B3LYP-D4/C-PCM with 12 explicit outer waters gives [Sn(C2H3N3)2(H2O)3]2+ in water (roughly square pyramidal, singlet, ligand bound by 2 ring N, protonated at ring N ×2; ligand, in any protonation state: 1,2,4-triazole) a mean tin–ring nitrogen bond length of 2.340 Å, a d_avg(Sn–OH₂) of 2.541 Å, a number of hydrogen bonds accepted from the solute by outer-shell water molecules of 5 and a total number of HBs accepted from the outer solvating waters of 1.